Calculated properties

clean Si-Co-Si trilayer-terminated CoSi2(111), surface Co atom (bonded to 7 Si, and to Al of the adsorbate; 0.6 Å below the adsorbate-free surface's top heavy atom) beside intact adsorbed AlMe2(OiPr), adsorption density 0.91 nm⁻²
functional: PBEsol ΔSCF on r2SCAN+rVV10 geometries
remark: its lab check passed, but had no case like this; at best metastable, as a reacted form is lower
Co 2p3/2 binding energy shift relative to the substrate peak: -0.04 eV

bare Co(0001) slab, surface Co atom (bonded to 9 Co, and to Cl of the adsorbate; 0.1 Å above the adsorbate-free surface's top heavy atom; one of 2 alike) beside intact adsorbed MoO2Cl2, adsorption density 1.19 nm⁻²
functional: RPBE ΔSCF on r2SCAN+rVV10 geometries
remark: its lab check passed, but had no case like this; partly dissociated, with a bond stretched by over 18%; at best metastable, as a reacted form is lower; about the mean of a spin-split line
Co 2p3/2 binding energy shift relative to the substrate peak: -0.22 eV